Formula  Symmetry  Case  Method  Remark  Result
BN  Fmm2, no. 42  [001]–[010] shear strain: +5.4%  rVV10  -  E(ε) − E(0) -0.262 meV/atom; shear stress σ_s -0.164 GPa
potassium telluride (KTe)  Pbam, no. 55  -0.8% (001) biaxial strain  r2SCAN+D3(BJ)  -  E(ε) − E(0) 0.510 meV/atom; mean in-plane stress σ_∥ (positive = tensile) -0.299 GPa
K₂CdSiTe₄  I4̄2m, no. 121  [110]–[001] shear strain: +3.6%  WC  -  E(ε) − E(0) 1.049 meV/atom; shear stress σ_s 0.299 GPa
Zn₅SSe₄  R3m, no. 160  +1.2% (112̄0) biaxial strain  MACE-MPA-0+D3(BJ) (machine-learned potential)  -  E(ε) − E(0) 2.426 meV/atom; mean in-plane stress σ_∥ (positive = tensile) 1.452 GPa
SnGe3S2Se2  R3m  -1.5% biaxial strain in the (0001) plane  DFT-r2SCAN  doubtful: it relaxed to a cell whose proportions differ from the given one's by over 8%  E(ε) − E(0) 1.500 meV/atom; mean in-plane stress σ_∥ (positive = tensile) -0.544 GPa
hafnium palladium nickel germanide (HfPdNi₂Ge₂)  P4mm, no. 99  +3% (001) biaxial strain, out-of-plane dimension fixed  DFT-r2SCAN  -  E(ε) − E(0) 23.57 meV/atom; mean in-plane stress σ_∥ (positive = tensile) 7.904 GPa
Ga2NSb  Pmc21  +2.4% uniaxial strain along [100], other dimensions held  PET-OMat-S (machine-learned potential)  -  E(ε) − E(0) 3.102 meV/atom; uniaxial tensile stress (negative in compression) 2.052 GPa
In₂NP  P3m1, no. 156  +1.5% (0001) biaxial strain  DFT-r2SCAN  -  E(ε) − E(0) 4.133 meV/atom; mean in-plane stress σ_∥ (positive = tensile) 2.061 GPa
AlInGa₂As₃Sb  Amm2, no. 38  +4.5% (001) biaxial strain  DFT-r2SCAN  -  E(ε) − E(0) 28.71 meV/atom; mean in-plane stress σ_∥ (positive = tensile) 3.758 GPa
LiCu3TiTe4  P-43m  +3% biaxial strain in the (111) plane  PET-MAD-S 1.6 (machine-learned potential)  -  E(ε) − E(0) 8.304 meV/atom; mean in-plane stress σ_∥ (positive = tensile) 1.807 GPa
SnGe₂N₄  Imma, no. 74  +1% (010) biaxial strain  DFT-PBEsol  -  E(ε) − E(0) 3.264 meV/atom; mean in-plane stress σ_∥ (positive = tensile) 4.670 GPa
tetragonal BaO₂  -  +1.5% strain along [110], no Poisson relaxation  DFT (LDA)  -  E(ε) − E(0) 2.052 meV/atom; uniaxial tensile stress (negative in compression) 2.755 GPa
anhydrite (CaSO₄)  -  uniaxial strain ∥ [100]: +1.6%  DFT (LDA)  -  E(ε) − E(0) 1.391 meV/atom; uniaxial tensile stress (negative in compression) 2.169 GPa
macedonite (PbTiO₃)  -  [001]–[100] shear strain: +2.25%  DFT-PBEsol  -  E(ε) − E(0) 1.101 meV/atom; shear stress σ_s 1.241 GPa
potassium tantalum bismuth oxide (K₃Ta₂BiO₉)  P3̄m1, no. 164  +2.25% (0001) biaxial strain  WC  -  E(ε) − E(0) 12.15 meV/atom; mean in-plane stress σ_∥ (positive = tensile) 6.351 GPa
wurtzite InAs  P63mc  -1.6% uniaxial strain along [0001]  GFN1-xTB (tight binding)  -  E(ε) − E(0) 1.544 meV/atom; uniaxial tensile stress (negative in compression) -1.075 GPa